Calculated properties

Formula; Space group; Case; Functional; Remark; Result
amorphous SiO2 with 4.1 OH groups/nm²; -; "O atom (in a molecule with no bond to the surface; bonded to C; one of 3 alike) of intact adsorbed tricarbonyl(1,3-cyclohexadiene)ruthenium, areal coverage of 0.69 per square nanometer"; HSE06 ΔSCF on r2SCAN+rVV10 geometries; "its lab check passed, but had no case like this; one small patch, and a learned potential made the glass; the surface is metastable, as it has a lower form"; "O 1s binding energy (referenced to the vacuum level of the adsorbate-free surface, calibrated to one measured line) 538.78 eV; XPS chemical shift of O 1s from the substrate component 0.61 eV"
amorphous 4:2:3 indium-gallium-zinc oxide; -; "O atom (bonded to 1 In, 1 Ga and 1 Zn; 3.92 Å from the defect) at an O vacancy (charge 0; the missing O was bonded to 2 In, 1 Ga and 1 Zn; nearest metals In at 1.7 Å, Zn at 1.9 Å, In at 2.5 Å, Ga at 2.6 Å and Zn at 3.5 Å)"; LAK on r2SCAN geometries; "such values missed their lab check; a learned potential made the glass; it may ionize in a larger cell"; ¹⁷O quadrupolar coupling constant C_Q 4.22 MHz
reaction Ta(CH3)* + H* → Ta* + CH4* on N-terminated ε-TaN(10-11); -; -; RPBE//rev-vdW-DF2; this method puts whole depositions too far uphill; ΔE_r (each adsorbed species calculated separately) 1.35 eV
TiN(111) with F adsorbed at full coverage in the would-be N positions of the next layer; -; reaction F* + SiMe3(NMe2) → NMe2* + SiMe3F (SiMe3(NMe2) = (dimethylamino)trimethylsilane), in-plane cell area 0.93 nm²; RPBE//r2SCAN+rVV10; "r2SCAN+rVV10 missed its lab check on barriers; a higher saddle may lie on the way; a structure isn't fully relaxed"; "E_TS − E_IS, with the adsorbed state as initial state (IS) 4.03 eV; ΔE‡ relative to the separated reactants 4.37 eV"
amorphous 2:3:1 indium-gallium-zinc oxide; -; "O atom (bonded to 2 Ga and 1 Zn; 3.41 Å from the defect) at an O vacancy (charge +2; the missing O was bonded to 2 Ga and 1 Zn; nearest metals Zn at 1.6 Å, Ga at 2.4 Å, Ga at 2.7 Å, Zn at 3.5 Å and Ga at 3.5 Å)"; r2SCAN; "not checked against measurements; a learned potential made the glass; without the cell's charged background, about 0.2 eV higher per unit of positive charge; with the core hole its sign may differ"; "initial-state O 1s core-level shift (CLS) from the mean O binding energy in the defect-free film 0.23 eV; initial-state O 1s core-level binding energy shift relative to the same atom in the defect-free structure 0.38 eV"
the reaction Al(dmap)Cl* → AlCl* + dmap* on Al/Ni-terminated NiAl(110); -; dmap: 1-dimethylamino-2-propoxide; harmonic transition-state theory on RPBE//rev-vdW-DF2; DFT didn't follow the whole path; "log10 k_fwd (s⁻¹) at 200 °C -1.6; log10 k_fwd (s⁻¹) at 300 °C 1.0; log10 k_fwd (s⁻¹) at 400 °C 2.8; log10 k_b (s⁻¹ per site, unit coverages) at 300 °C 10.3"
(100) 180° DW in polar Pca21-phase HfO2; -; with the tetragonal pattern reversed and the polar layers in register, at -2% biaxial strain across the polar axis; r2SCAN+rVV10; not checked against measurements; "calculated E_gap (of a single domain, on the supercell's k-mesh) 4.97 eV; calculated E_gap (with the walls, on the supercell's k-mesh) 4.74 eV; valence band maximum referenced to the monodomain VBM 0.13 eV; conduction band edge relative to a single domain's -0.09 eV"
amorphous Ta2O5 with 4.7 OH/nm²; -; "reaction [C2H3O2]H* + Hf(NMe2)4 → [C2H3O2]Hf(NMe2)3* + HNMe2 (Hf(NMe2)4 = tetrakis(dimethylamido)hafnium) at a full inhibitor layer of acetic acid (bound by AcOH + OH* → C2H3O2* + H2O; 3.9 per nm²), in-plane cell area 1.27 nm²"; HSE06-D3(BJ)//r2SCAN+rVV10; "not checked against measurements; one patch of a glass that a learned potential made; the slab has a lower form"; "reaction energy to the adsorbed products, relative to the separated reactants -2.73 eV; overall energy change of reaction from isolated reactants to isolated products -2.06 eV"
amorphous 5:1:3 indium-gallium-zinc oxide; -; "In atom (bonded to 5 O; 2.88 Å from the defect) at interstitial H (charge +1; as a hydroxyl; nearest metals Zn at 2.4 Å, In at 2.7 Å, In at 2.9 Å, In at 2.9 Å and In at 2.9 Å)"; r2SCAN; "not checked against measurements; a learned potential made the glass; includes a lasting rearrangement of the glass; without the cell's charged background, about 0.2 eV higher per unit of positive charge; with the core hole its sign may differ"; "initial-state In 1s core-level shift (CLS) from the mean In binding energy in the defect-free film 0.05 eV; initial-state In 1s core-level binding energy shift relative to the same atom in the defect-free structure -0.16 eV"
alpha-Al2O3; R-3c; Hf on Al's site, neutral, 1 unpaired electron, 1e20 defects/cm³, averaged over directions; HSE06 (partly with r2SCAN force constants) + T-matrix and Boltzmann transport; "the same calculation in r2SCAN missed its lab check; leaves out scattering by the defect's spin or reorientation; may not be converged in the phonon mesh; the force constants are rough"; "κ_ph at T = 200 K 35.8 W/(m·K); κ_ph at T = 400 K 18.8 W/(m·K); κ_ph at T = 600 K 13.2 W/(m·K)"
dissociative attachment process e + Mo(O)HCl → H⁻ + MoOCl in the gas phase; -; -; r2SCAN-D4//ωB97X-D3(BJ); not checked against measurements; minimum energy thermochemically required for the reaction at 0 K 2.20 eV
gas-phase reaction BCl2(NHiPr) → BHCl2 + HN=CMe2; -; -; ωB97M-V//PBE0-D3(BJ); not checked against measurements; "enthalpy of activation, ΔH‡, at T = 298 K for one step 218.5 kJ mol⁻¹; one-step free-energy barrier, ΔG‡, at T = 298 K and p = 1 bar 220 kJ mol⁻¹; one-step free-energy barrier, ΔG‡, at T = 500 K and p = 1 bar 220 kJ mol⁻¹; one-step free-energy barrier, ΔG‡, at T = 700 K and p = 1 bar 221 kJ mol⁻¹"
pristine C54-TiSi2(001); -; full inhibitor layer of acetic acid (bound by AcOH → C2H3O2* + H*), inhibitor coverage 3.2 nm⁻² (molecules), 1.57 nm² cell; r2SCAN+rVV10; the slab has a lower form; "average C-Si bond length to the surface 1.97 Å; average O-Ti bond length to the surface 2.03 Å; average O-Si bond length to the surface 1.77 Å; average Bader partial charge of the largest surface-bound fragment of a molecule -1.82 e; change in the cell's dipole moment from the uninhibited surface (positive if its positive end points outward) 0.09 e Å"
single Cu adatom on Co(0001) with Pt in a quarter of its top layer; -; -; r2SCAN+rVV10; "this method missed its lab check on metal adatoms; the added element's arrangement is assumed"; E_ads (vs. isolated atom, negative = bound) -3.309 eV
bixbyite In2O3; Ia-3; Na migration by the interstitial mechanism, path: the lowest for long-range travel, charge +1; r2SCAN; "a rival form or path lies close; not checked against measurements"; "ΔV_m (> 0 if the migration barrier rises under compression) 5.6 Å^3; biaxial strain sensitivity of the activation energy for migration, (001) plane, tension positive, signed minimum over orientations -90 meV/%; rate of change of the diffusion barrier with equibiaxial tensile strain in the (001) plane, highest value over orientations -13 meV/%; lowest (signed) strain coefficient of the migration energy among orientations, under uniaxial tension along [110] -91 meV/%; upper limit over orientations of the slope of hopping barrier versus tensile strain, uniaxial loading along [110] 43 meV/%"
the gas-phase dissociative electron attachment e⁻ + RhO(OH)2 → Rh(OH)2 + O⁻; -; -; r2SCAN-D4//ωB97X-D3(BJ); not checked against measurements; minimum energy thermochemically required for the reaction at 0 K 3.06 eV
monoclinic (P21/c) ZrO2 with Yb on 18.8% of the cation sites and compensating vacancies on 4.69% of the O sites; -; stress-free, one quasi-random Zr26Yb6O61 cell; PBEsol; "not checked against measurements; the monoclinic phase is strongly distorted"; "pseudocubic lattice parameter, shortest axis 5.186 Å; pseudocubic lattice parameter b_pc, with a_pc ≤ b_pc ≤ c_pc 5.193 Å; longest pseudocubic lattice constant 5.319 Å"
clean (111) surface of copper; -; "reaction [C5H7O2]* + Hf(OiPr)4 → OiPr* + [C5H7O2]Hf(OiPr)3* (Hf(OiPr)4 = tetraisopropoxohafnium) at a full inhibitor layer of acetylacetone (enol) (bound by Hacac → C5H7O2* + ½ H2; 2.7 per nm²), 1.48 nm² periodic slab, gas held at 10 Pa"; transition-state theory on optB88-vdW//r2SCAN+rVV10; "not checked against measurements; an unconfirmed saddle; with estimated vibrations"; log10 of the rate constant from the adsorbed state in s⁻¹ at 250 °C 5.5
4H-SiC; P63mc, hexagonal; pair made of an O atom occupying a C lattice site and an O atom occupying a C lattice site, 4H polytype, charge +1, spin 1/2, on the hexagonal site of C and the hexagonal site of C, about C1 symmetry, nucleus: O with 2 Si at 1.68 to 1.71 Å, part of the defect, 2.32 Å from the atom with the most spin; PBEsol on HSE06 geometries; this charge is never the stable one; "¹⁷O hyperfine coupling (A_xx + A_yy + A_zz)/3 -66.4 MHz; ¹⁷O dipolar hyperfine coupling T (A∥ = a_iso + 2T) -7.88 MHz; local spin population from Voronoi analysis 0.072 electrons"
C; Fd-3m; Hf on C's site, net spin 0 μB at charge 0 and 1 μB at charge -1; r2SCAN; "the carrier changes its orbital on the way; one charge would lose its carrier to a band; from an extrapolated curve; such barriers missed their lab check, and real ones can be far lower"; classical barrier for electron capture at charge state 0 (configuration-coordinate diagram) 0.13 eV
gaseous Si(OH)(OMe)2; -; name: hydroxodimethoxosilicon; ωB97X-D3(BJ); -; zero-point vibrational energy (ZPVE) 2.708 eV
gaseous bis(dimethylamino)silane (SiH2(NMe2)2); -; "N atom (bonded to 2 C and Si; one of 2 alike), molecule in vacuo"; HSE06 ΔSCF on r2SCAN+rVV10 geometries; -; "N 1s XPS binding energy on the vacuum scale with single-line experimental calibration 404.03 eV; ΔBE(N 1s) vs. gas-phase NH3 (reference N bonded to 3 H) -1.49 eV"
CH3C(CH2)N adsorbed on the Ni/Si termination of NiSi(111); -; -; rev-vdW-DF2; -; "Bader net charge Q_ads -1.35 e; adsorbate-induced work function change, one adsorbate per 1.16 nm² -0.62 eV; largest harmonic frequency of the adsorbed species 3033 1/cm"
amorphous 1:1:4 indium-gallium-zinc oxide; -; "Zn atom (neighbours O at 1.90, 1.96 and 1.96 Å; H at 1.71 Å; nearest metal Zn at 2.69 Å; 1.71 Å from the defect) at interstitial H (charge 0; as H on metal; nearest metals Zn at 1.7 Å, In at 2.0 Å, Zn at 2.7 Å, In at 2.8 Å and Zn at 3.2 Å)"; HSE06 on r2SCAN geometries; "a learned potential made the glass; the structure isn't a minimum in HSE06; this form is never the stable one in HSE06"; "local s spin magnetization inside the PAW sphere -0.015 electrons; n_p↑ − n_p↓ within the atomic PAW sphere 0.004 electrons; on-site d spin population (PAW sphere) 0.066 electrons"
amorphous InGaZnO4 with 6.9 OH groups/nm²; -; "C atom (in C2H6Al; bonded to 3 H and Al; one of 2 alike) of reacted AlMe3 (split into C2H6Al (on O) and CH3 (on Ga)), areal coverage of 0.86 per square nanometer"; HSE06 ΔSCF on r2SCAN+rVV10 geometries; "its lab check passed, but had no case like this; one small patch, and a learned potential made the glass; the surface is metastable, as it has a lower form; other products may be lower"; C 1s binding energy (referenced to the vacuum level of the adsorbate-free surface, calibrated to one measured line) 288.27 eV
tetragonal (P42/nmc) ZrO2 with La on 12.5% of the cation sites and compensating vacancies on 3.12% of the O sites, with the dopants clustered on neighbouring sites; -; fully relaxed Zr28La4O62 supercell; PBEsol; "the same calculation in r2SCAN+rVV10 missed its lab check; the tetragonal cell is distorted, and is tetragonal only on average; the atoms moved further after the cell was relaxed, which leaves some stress"; "average clamped static dielectric constant 34.1; lowest eigenvalue of the clamped static dielectric tensor 25.5; second-largest principal static permittivity at constant strain 35.4; greatest principal value of the static relative permittivity tensor at zero strain change 41.4"
gaseous SF4⁺; -; doublet, cation of: sulfur tetrafluoride; ωB97X-D3(BJ); -; "zero-point vibrational energy (ZPVE) 0.347 eV; lowest vibrational frequency in the harmonic approximation 267 1/cm; highest harmonic frequency 1043 1/cm"
Si-N cleavage reaction in silicon nitride wet etching by aqueous H2F3⁻ (model cluster SiF3-NHSiH3); -; explicit solvation by 3 further H2O, 1 mol dm⁻³ etchant, by an associative mechanism; ωB97M-V/C-PCM//B3LYP-D4; "this method missed its lab check; ωB97M-V's Si-N barriers are far below those from measured etch rates"; "activation free energy at 25 °C (largest rise from the reactants or any earlier minimum) 36.9 kJ mol⁻¹; log₁₀(k_TST/s⁻¹) per bond (25 °C, [etchant] = 1 M) 6.3"
the gas-phase dissociative electron attachment e⁻ + OsO2Cl2 → OsOCl2⁻ + O; -; -; r2SCAN-D4//ωB97X-D3(BJ); not checked against measurements; minimum energy thermochemically required for the reaction at 0 K 2.85 eV
polar Pca2₁ Hf0.5Zr0.5O2 containing Ca on 3.12% of cation sites together with compensating O-site vacancies on 1.56% of O sites; -; coherently strained (001) film, -1% biaxial, disorder represented by one Zr16Hf15CaO63 quasirandom cell, single ferroelectric domain, 1-axis long, 3-axis parallel to the fluorite-referenced polarization; LDA; not checked against measurements; "C11 424 GPa; C22 396 GPa; C33 403 GPa; C23 145 GPa; C13 147 GPa; C12 190 GPa"
amorphous 2:1:1 indium-gallium-zinc oxide; -; "O atom (of a hydroxyl; neighbours Zn at 2.06 Å (which has 5 O), Ga at 2.08 Å (5 O), In at 2.12 Å (6 O); H at 0.997 Å; 1.0 Å from the defect) at interstitial H (charge +1; as a hydroxyl; nearest metals Zn at 2.5 Å, Ga at 2.5 Å, In at 2.6 Å, Ga at 2.7 Å and In at 2.8 Å)"; LAK with a full core hole on r2SCAN geometries; "such values missed their lab check; a learned potential made the glass"; "chemical shift of the O K absorption edge onset vs. the same atom with the defect absent 2.18 eV; shift in the center of gravity of the O K-edge absorption relative to the same atom without the defect 0.87 eV"
clean (0001) surface of ruthenium; -; TiCl4 adsorbed, in-plane cell area 1.01 nm²; RPBE//r2SCAN+rVV10; not checked against measurements; non-dissociative adsorption energy (negative if bound) -0.90 eV